formula & space group & system & functional & remark & lattice thermal conductivity (LTC) at T = 200 K [W/m·K] & lattice thermal conductivity (LTC) at T = 400 K [W/m·K] & lattice thermal conductivity (LTC) at T = 600 K [W/m·K] \\
\hline
beta-Si3N4 & P63/m & As on Si's site, charge -3, As relaxed off the site, like an interstitial beside a vacancy, no free-carrier scattering, 1e20 defects/cm³, averaged over directions & r²SCAN + T-matrix and Boltzmann transport & this method missed its lab check on dopants that give free carriers; the defect's scattering is probably a little low; this method makes the pure crystal's conductivity far too high & 88.5 & 50.7 & 38.3 \\